{"formula": "underdense amorphous InGaZnO4 of density 4.75 g/cm³", "case": "O atom (bonded to 1 In, 1 Ga and 1 Zn; 2.46 Å from the defect) at an O vacancy holding two H (charge +2; as one H on metal and a hydroxyl; the missing O was bonded to 2 In, 1 Ga and 1 Zn; nearest metals Ga at 1.9 Å, In at 2.2 Å, In at 2.6 Å, Zn at 2.6 Å and Zn at 3.5 Å)", "xc": "r2SCAN", "remark": "not checked against measurements; a learned potential made the glass; without the cell's charged background, about 0.2 eV higher per unit of positive charge; with the core hole its sign may differ", "O 1s binding energy shift without final-state effects, relative to the O average in the defect-free film [eV]": 0.01, "defect-induced initial-state shift in the O 1s binding energy of the same atom [eV]": 0.43}